crystal, space group, case, functional, remark, result
K₂CdSnS₄, #82, -, vdW-DF2, -, harmonic mean of the directional hole effective masses 0.860 m_0
SnAt₂, #186, "2D sheet, 3 layers", DFT-LDA, -, harmonic mean of the directional hole effective masses 1.395 m_0
CsK₂OCl, #127, -, r²SCAN-L, -, harmonic mean of the directional hole effective masses 0.994 m_0
ZrSnS₄, #15, "2D sheet, 2 layers", r²SCAN+D3(BJ), doubtful, harmonic mean of the directional hole effective masses 0.703 m_0
Mg₂Si₃O₈, #12, -, optB88-vdW, -, harmonic mean of the directional hole effective masses 3.043 m_0
NbVO₅, #11, -, r²SCAN+D3(BJ), -, harmonic mean of the directional hole effective masses 2.128 m_0
Pb₄Ti₂ZrSnO₁₂, #42, -, DFT (PBEsol), doubtful, harmonic mean of the directional hole effective masses 0.560 m_0
AuBO2, C2/c, -, rev-vdW-DF2, -, harmonic mean of the directional hole effective masses 1.723 m_0; max. Γ phonon freq. (computed cell) 1182 cm^-1
Cs₂SeO₃ (cesium selenite), #164, -, HSE06 hybrid DFT, doubtful, harmonic mean of the directional hole effective masses 2.516 m_0
W₂S₃Te, #8, -, r²SCAN-L, -, harmonic mean of the directional hole effective masses 0.885 m_0
Cd₂Mg₃ZnO₆, #8, -, r2SCAN meta-GGA, -, harmonic mean of the directional hole effective masses 1.024 m_0
La₃ScH₄I₈, #44, -, rVV10, -, "harmonic mean of the directional hole effective masses 2.679 m_0; energy of mixing ΔE_mix (reference states: LaHI₂ and ScHI₂, both in space group P63/mmc) 22.80 meV atom⁻¹"
wurtzite AlAs, P63mc, -, SG4, -, harmonic mean of the directional hole effective masses 0.291 m_0; median of the optical transition energies 4.191 eV
ThNiPb, F-43m, -, DFT-LDA, doubtful: the gap is so narrow that the bands may be inverted, harmonic mean of the directional hole effective masses 0.295 m_0
AgGaP₂S₆, #5, -, rVV10, -, harmonic mean of the directional hole effective masses 0.839 m_0; G_VRH 16.03 GPa; VRH Young's modulus 41.52 GPa; polycrystalline Poisson's ratio ν (Hill average) 0.295
CsRbAs₃, #69, -, TASK, -, harmonic mean of the directional hole effective masses 0.824 m_0
AgNCO, #11, "2D sheet, 2 layers", r²SCAN+D3(BJ), -, harmonic mean of the directional hole effective masses 1.285 m_0
SrPb₂Te₂Se, #71, -, DFT-LDA, -, harmonic mean of the directional hole effective masses 0.176 m_0
Mg₈SiGe₃O₁₆, #6, -, r2SCAN meta-GGA, -, "harmonic mean of the directional hole effective masses 2.213 m_0; energy of mixing ΔE_mix (reference states: Mg₂SiO₄ and Mg₂GeO₄, both in space group Pnma) 2.659 meV atom⁻¹"
SrTiF₆ (strontium hexafluorotitanate), #166, -, DFT (PBEsol), doubtful, harmonic mean of the directional hole effective masses 2.826 m_0
AgGaSTe, #9, -, r2SCAN meta-GGA, -, harmonic mean of the directional hole effective masses 0.269 m_0
Mg₂GaPN₄, #31, -, HSE06 hybrid DFT, doubtful, harmonic mean of the directional hole effective masses 1.506 m_0
Sr2TaNbO7, Amm2, -, DFT (PBEsol), doubtful, harmonic mean of the directional hole effective masses 2.091 m_0
Ga₄Se₃S, #12, -, DFT-LDA, -, harmonic mean of the directional hole effective masses 0.257 m_0
HfSeHBr, #160, "2D sheet, 1 layer", r²SCAN+D3(BJ), -, harmonic mean of the directional hole effective masses 0.543 m_0
Cu₄Al₄TeSe₃S₄, #1, -, r2SCAN meta-GGA, doubtful, harmonic mean of the directional hole effective masses 0.917 m_0
Cd₆S₅Se, #21, -, DFT (PBEsol), -, harmonic mean of the directional hole effective masses 0.247 m_0; G_VRH 17.21 GPa; VRH Young's modulus 47.10 GPa; max. Γ phonon freq. (computed cell) 285.2 cm^-1; polycrystalline Poisson's ratio ν (Hill average) 0.368; longitudinal wave velocity of the polycrystalline aggregate 4.061 km/s
BaCaMg2P2H2, Imma, -, DFT (PBEsol), -, "harmonic mean of the directional hole effective masses 0.872 m_0; energy of mixing ΔE_mix (reference states: BaMgPH and CaMgPH, both in space group P4/nmm) 10.21 meV atom⁻¹"
Cu₃InTiSe₄, #215, -, rMS-RPBEl, doubtful, harmonic mean of the directional hole effective masses 4.068 m_0
La₂YAlO₆, #14, -, DFT (PBEsol), -, "harmonic mean of the directional hole effective masses 1.477 m_0; energy of mixing ΔE_mix (reference states: LaYO₃ and LaAlO₃, both in space group Pnma) 60.23 meV atom⁻¹"
Bi₄SnSiO₁₀, #8, -, r2SCAN meta-GGA, -, harmonic mean of the directional hole effective masses 1.492 m_0
Sn₅SiN₈, #166, -, GLLB-SC, -, harmonic mean of the directional hole effective masses 0.921 m_0